DFT results

We ran r2SCAN on rhombohedral KAl(CO3)2 in #148 and found that its net magnetic moment μ is 0.0 Bohr magnetons per atom. We ran r2SCAN on orthorhombic Ti2Nb3Al15 in #71 and found that its ΔHf is -0.5 eV/atom. When orthorhombic Os4Be2Si3 in #65 is calculated with LDA, the net magnetic moment μ is 0.0 Bohr magnetons per atom. We ran PBE on orthorhombic ThI2Cl2 in #24 and found that its density is 3.26 g/cc, its formation energy with respect to competing phases is 48 meV atom⁻¹ and its cohesive energy Ec is 4.04 eV/atom. We ran r2SCAN+rVV10 on cubic CdZn3S4 in #215 and found that its net magnetic moment μ is 0.0 Bohr magnetons per atom. When orthorhombic Pb2BrF3 in #31 is calculated with optB86b-vdW, the density is 7.75 g/cc and the formation energy with respect to competing phases is 89 meV atom⁻¹. We ran r2SCAN+rVV10 on triclinic BiAu3I4Br2 in #2 and found that its mean atomic volume is 35 Å³ per atom. We ran r2SCAN on BaRu2B2 in I4/mmm and found that its ΔHf is -0.4 eV/atom. When Li2CaCoO4 in I-42m is calculated with r2SCAN, the largest local moment is 2.99 μ_B, the μ_0M_s is 0.67 T and the magnetic energy difference ΔE = E_other − EFM (lowest-energy other order) is 20 meV per magnetic atom. When TiFeSi in Ima2 (no spin) is calculated with r2SCAN, the bulk modulus K is 205 GPa. When Ni3Zn2B in Immm is calculated with r2SCAN, the occupied Ni d-state mismatch relative to palladium is 0.40 eV. We ran PBE on orthorhombic MnBe3 in #65 and found that its mean atomic volume is 9 Å³ per atom. When Li2Co2GeO5 in Cc is calculated with r2SCAN+U, the mean atomic volume is 11 Å³ per atom. When Ba3Nd2O6 in R-3 is calculated with r2SCAN, the ΔHf is -2.7 eV/atom. We ran r2SCAN on orthorhombic RbLa2CuS4 in #63 and found that its density is 4.34 g/cc, its formation energy with respect to competing phases is -16 meV atom⁻¹ and its cohesive energy Ec is 4.99 eV/atom. We ran r2SCAN on rhombohedral GdLuO3 in #161 and found that its density is 8.81 g/cc, its formation energy with respect to competing phases is 38 meV atom⁻¹ and its cohesive energy Ec is 7.12 eV/atom.